Q: What does GGA-PBEsol give for the band of the bend of OH bonded to Si (mixed with the Si-O stretch of OH bonded to Si; one mode per cell) at the reacting site before the step O-MoCl4* + SiH4 → O-MoHCl3* + SiH3Cl (earlier: MoCl5 binds at O-H and loses Cl as HCl) on α-cristobalite SiO2(101) with 4.9 single silanols per nm² (1.6 nm² cell) (remark: such values missed their lab check in r2SCAN+rVV10)?
A: The harmonic frequency ω is 892 cm⁻¹.